[r2SCAN] Fe5Si (P-3m1), (10-10) surface, 6.8 Å film: density of states within about 0.2 eV of the Fermi energy = 0.607 states/eV per atom, spin polarisation near the Fermi level = -30.16 %, maximum site-projected spin moment = 2.828 μB
[TPSS] RaIn2P2 (P6_3/mmc), Pb replacing In, 1 in 12 (remark: doubtful): net spin magnetisation per cell = 0.333 μB, maximum site-projected spin moment = 0.040 μB